First-principles data

Fe6CoPt [R-3m]; DFT (r2SCAN); energy of formation: -0.16 eV per atom
Li2SrGeSe4 [I-42m]; DFT (r2SCAN); energy of formation: -1.31 eV per atom